Simulation summary

The reaction O(surface) + 2 HF(g) → 2 F(surface) + H2O(g) on fluorinated anatase TiO2(101) (F_term = 5.2 nm⁻², F_br = 5.2 nm⁻²) after exchanging 0.9 O nm⁻² for 2 F each (surface area of 1.16 nm² per cell) was studied in rev-vdW-DF2//r2SCAN+rVV10 (remark: not checked against measurements; a rebuilt layer, which a real surface needn't reach), where its mean differential reaction energy over the range from zero to this coverage equals -0.20 eV.